First-principles data

With r²SCAN, we obtain for the (10-10) face of Ru4Pt (No. 194) (4.7 Å thick) a density of states within about 0.2 eV of the Fermi level of 1.238 states/eV per atom. Calculations on neutral antisite scandium on the gallium sublattice (Sc_Ga) in Sc3Rh2PdGa3 (No. 157) (simulation box of 27 atoms) with optB88-vdW yield a density of states within about 0.4 eV of the Fermi level of 0.654 states/eV per atom. With PBEsol, we obtain for the (110) surface of Y5ScAl4 (P4/mmm) (7.5 Å film) a surface energy of 1.3 J/m². Calculations on W2ReMo2S6Se4 (No. 8) with rev-vdW-DF2 yield a density of states within about 0.4 eV of the Fermi level of 0.367 states/eV per atom and an energy of mixing from W2Mo3S6Se4 and W2Re3S6Se4 in the Cm structure of 20.50 meV/atom.